Crystal; Case; Method; Remark; Core-level Hf 4f7/2 binding-energy shift (relative to the substrate's own line) [eV]
monoclinic HfO2(001) after amination, with bridge-bonded NH2 at 3.8 nm⁻² and bridge-bonded OH at 3.8 nm⁻²; "surface Hf atom (bonded to 5 O, and to F of the adsorbate; 1.4 Å below the adsorbate-free surface's top heavy atom) beside reacted WF6 (split into F5H2NW (with NH2 from the slab, on Hf and O) and F (on Hf)), areal coverage of 0.95 per square nanometer"; PBEsol ΔSCF on r2SCAN+rVV10 geometries; "its lab check passed, but had no case like this; the surface is metastable, as it has a lower form; other products may be lower; less sure for a transition metal in a compound"; 0.03